Simulation summary

Calculations on triclinic ZnCuP$_{2}$O$_{7}$ (P-1) (at 300 K) with DFT-r2SCAN yield a median group velocity of heat-carrying phonons along the direction of highest thermal conductivity of 2.2 km/s and a median lifetime of heat-carrying phonons along the direction of highest thermal conductivity of 7.6 ps.
With r2SCAN+U, we obtain for trigonal IrNiAgF$_{6}$ (P-31c) (at 300 K) a median group velocity of heat-carrying phonons along the direction of highest thermal conductivity of 1.4 km/s and a median lifetime of heat-carrying phonons along the direction of highest thermal conductivity of 5.5 ps.